DFT results

Within HSE06@PBE, ordered GaP0.8As0.2 (Imm2) (cell parameters taken from Al5P4As) is found to have a calculated E_g (direct) of 2.084 eV. Measurements on GaP0.8As0.2 (alloy, F-43m) find a smallest direct gap of 2.44 eV (polycrystal, 1e+17 carriers per cm³, 300 K, electroreflectance).
Within LAK, CuReO4 (Fd-3m) is found to have a calculated E_g (direct) of 1.868 eV.